Calculated properties

## germanium, C_Ge–Sn_Ge pair, at the measured lattice, charge 0, atom: Sn with 1 C at 2.27 Å and 3 Ge at 2.62 Å, part of the defect
r²SCAN results
Sn Bader charge q (ground state): 0.61 e